crystal	symmetry	method	result
NiGeO3	Pmma	r²SCAN+U	Ge quadrupolar coupling magnitude 30.9 MHz; highest pure quadrupole resonance frequency of germanium 4.89 MHz
MoPt2-type CrNi2	Immm	r2SCAN meta-GGA	Ni quadrupolar coupling magnitude 5.61 MHz; highest pure quadrupole resonance frequency of nickel 3.06 MHz
K2NiNp3O12	P-1	r²SCAN+U	Ni quadrupolar coupling magnitude 11.6 MHz; highest pure quadrupole resonance frequency of nickel 5.96 MHz
Ba2MgCuZn2	Ibam	r2SCAN meta-GGA	Mg quadrupolar coupling magnitude 7.26 MHz; highest pure quadrupole resonance frequency of magnesium 2.14 MHz; main component V_zz of the EFG tensor at Cu 3.48 ×10²¹ V/m²; asymmetry parameter η of the Cu EFG tensor 0.56; Cu quadrupolar coupling magnitude 18.5 MHz; highest pure quadrupole resonance frequency of copper 9.71 MHz